Calculated properties

With r2SCAN meta-GGA, we obtain for AgMg2InS4 [Pmn21] a ΔEf of -1.12 eV per atom. Calculations on TlVO3 [Pma2] with r2SCAN meta-GGA yield a ΔEf of -2.08 eV per atom. Calculations on La18InSn4VO36 [P3] with r2SCAN meta-GGA yield a ΔEf of -3.16 eV per atom. With r2SCAN+rVV10, we obtain for Cs2Mg2SiSe [Pmma] a ΔEf of -0.67 eV per atom.